PET-MAD-S 1.6 (machine-learned potential) gives ordered PbSe0.5S0.5 [P4/mmm, tetragonal] ((3,3) superlattice) a polycrystalline shear modulus in the Voigt-Reuss-Hill approximation of 24.48 GPa, an aggregate Young's modulus Y (VRH) of 63.43 GPa, a polycrystalline Poisson's ratio ν (Hill average) of 0.295, a longitudinal wave speed cL in a polycrystal of 3.300 km s⁻¹, a transverse acoustic velocity vT in polycrystalline form of 1.778 km s⁻¹ and a ΘD (elastic) of 194.2 K.
SevenNet-0 (machine-learned potential) gives Ni4BC [P-6m2, hexagonal] ((1,1) superlattice) a polycrystalline shear modulus in the Voigt-Reuss-Hill approximation of 19.94 GPa, an aggregate Young's modulus Y (VRH) of 57.24 GPa, a maximum phonon frequency at Γ (simulation cell) of 624.2 cm^-1 and a polycrystalline Poisson's ratio ν (Hill average) of 0.435.
PET-OMat-S (machine-learned potential) predicts that PbSnCo2Mn2Zr2 [Pmn21, orthorhombic] ((2,2) superlattice) has a polycrystalline shear modulus in the Voigt-Reuss-Hill approximation of 73.89 GPa, an aggregate Young's modulus Y (VRH) of 188.9 GPa, a polycrystalline Poisson's ratio ν (Hill average) of 0.278, a longitudinal wave speed cL in a polycrystal of 4.982 km s⁻¹, a transverse acoustic velocity vT in polycrystalline form of 2.761 km s⁻¹ and a ΘD (elastic) of 365.2 K.
PET-OMat-S (machine-learned potential) predicts that Co2TiHfB6 [Amm2, orthorhombic] ((1,1) superlattice) has a polycrystalline shear modulus in the Voigt-Reuss-Hill approximation of 190.6 GPa, an aggregate Young's modulus Y (VRH) of 458.6 GPa, a maximum phonon frequency at Γ (simulation cell) of 847.2 cm^-1, a polycrystalline Poisson's ratio ν (Hill average) of 0.203, a longitudinal wave speed cL in a polycrystal of 8.114 km s⁻¹ and a transverse acoustic velocity vT in polycrystalline form of 4.954 km s⁻¹.
PET-OMat-S (machine-learned potential) predicts that CoHf2Sb [P21/m, monoclinic] has a polycrystalline shear modulus in the Voigt-Reuss-Hill approximation of 57.47 GPa, an aggregate Young's modulus Y (VRH) of 148.2 GPa, a maximum phonon frequency at Γ (simulation cell) of 205.6 cm^-1, a polycrystalline Poisson's ratio ν (Hill average) of 0.289, a longitudinal wave speed cL in a polycrystal of 4.112 km s⁻¹ and a transverse acoustic velocity vT in polycrystalline form of 2.241 km s⁻¹.
PET-MAD-S 1.6 (machine-learned potential) gives Pd2Te [P63/mmc, hexagonal] a polycrystalline shear modulus in the Voigt-Reuss-Hill approximation of 18.56 GPa, an aggregate Young's modulus Y (VRH) of 52.77 GPa, a C11 of 130.5 GPa, a C12 of 115.9 GPa, a C13 of 94.75 GPa and a C33 of 135.5 GPa.
MACE-MPA-0 (machine-learned potential) gives LaBr2I [P21/m, monoclinic] a polycrystalline shear modulus in the Voigt-Reuss-Hill approximation of 11.49 GPa, an aggregate Young's modulus Y (VRH) of 29.02 GPa, a polycrystalline Poisson's ratio ν (Hill average) of 0.263, a longitudinal wave speed cL in a polycrystal of 2.661 km s⁻¹, a transverse acoustic velocity vT in polycrystalline form of 1.509 km s⁻¹ and a ΘD (elastic) of 152.7 K.
SevenNet-0 (machine-learned potential) predicts that Ga2Zr6CN [C2/m, monoclinic] ((1,1) superlattice) has a polycrystalline shear modulus in the Voigt-Reuss-Hill approximation of 36.87 GPa, an aggregate Young's modulus Y (VRH) of 100.1 GPa, a maximum phonon frequency at Γ (simulation cell) of 541.5 cm^-1, a polycrystalline Poisson's ratio ν (Hill average) of 0.358, a longitudinal wave speed cL in a polycrystal of 4.986 km s⁻¹ and a transverse acoustic velocity vT in polycrystalline form of 2.344 km s⁻¹.
EAM (force field) gives NiCuAg2 [Cmmm, orthorhombic] ((1,1) superlattice) a polycrystalline shear modulus in the Voigt-Reuss-Hill approximation of 29.67 GPa, an aggregate Young's modulus Y (VRH) of 81.86 GPa, a maximum phonon frequency at Γ (simulation cell) of 242.7 cm^-1, a polycrystalline Poisson's ratio ν (Hill average) of 0.380, a longitudinal wave speed cL in a polycrystal of 3.998 km s⁻¹ and a transverse acoustic velocity vT in polycrystalline form of 1.761 km s⁻¹.
PET-OMAD-S (machine-learned potential) gives CsPbP [R3m] a polycrystalline shear modulus in the Voigt-Reuss-Hill approximation of 13.17 GPa, an aggregate Young's modulus Y (VRH) of 32.60 GPa, a C11 of 40.25 GPa, a C12 of 16.79 GPa, a C13 of 9.46 GPa and a C33 of 36.08 GPa.
MACE-MPA-0 (machine-learned potential) predicts that CuSiAsS [R3m, rhombohedral] has a polycrystalline shear modulus in the Voigt-Reuss-Hill approximation of 29.83 GPa, an aggregate Young's modulus Y (VRH) of 77.90 GPa, a C11 of 112.4 GPa, a C12 of 52.52 GPa, a C13 of 34.99 GPa and a C33 of 132.5 GPa.
GGA-PBEsol predicts that ZnFrAs [P-6m2, hexagonal] has a polycrystalline shear modulus in the Voigt-Reuss-Hill approximation of 20.76 GPa, an aggregate Young's modulus Y (VRH) of 51.51 GPa, a C11 of 82.80 GPa, a C12 of 27.20 GPa, a C13 of 9.11 GPa and a C33 of 53.89 GPa.
PET-OMAD-S+D3(BJ) (machine-learned potential) gives Al2SeSBr2 [Pm] a polycrystalline shear modulus in the Voigt-Reuss-Hill approximation of 14.55 GPa, an aggregate Young's modulus Y (VRH) of 37.56 GPa, a maximum phonon frequency at Γ (simulation cell) of 489.7 cm^-1 and a polycrystalline Poisson's ratio ν (Hill average) of 0.291.
PET-OMat-S (machine-learned potential) predicts that GaInTiHf [P4mm, tetragonal] has a polycrystalline shear modulus in the Voigt-Reuss-Hill approximation of 50.97 GPa, an aggregate Young's modulus Y (VRH) of 130.8 GPa, a C11 of 174.4 GPa, a C12 of 69.02 GPa, a C13 of 63.24 GPa and a C33 of 164.2 GPa.
PET-OMat-S (machine-learned potential) predicts that Mo2CrTiC2N2 [P-3m1, trigonal] ((2,2) superlattice) has a polycrystalline shear modulus in the Voigt-Reuss-Hill approximation of 199.8 GPa, an aggregate Young's modulus Y (VRH) of 495.7 GPa, a C11 of 535.2 GPa, a C12 of 176.5 GPa, a C13 of 180.7 GPa and a C33 of 751.8 GPa.
EAM (force field) predicts that PtNiTa [Amm2, orthorhombic] ((1,1) superlattice) has a polycrystalline shear modulus in the Voigt-Reuss-Hill approximation of 37.23 GPa, an aggregate Young's modulus Y (VRH) of 104.2 GPa, a maximum phonon frequency at Γ (simulation cell) of 221.0 cm^-1, a polycrystalline Poisson's ratio ν (Hill average) of 0.399, a longitudinal wave speed cL in a polycrystal of 3.628 km s⁻¹ and a transverse acoustic velocity vT in polycrystalline form of 1.485 km s⁻¹.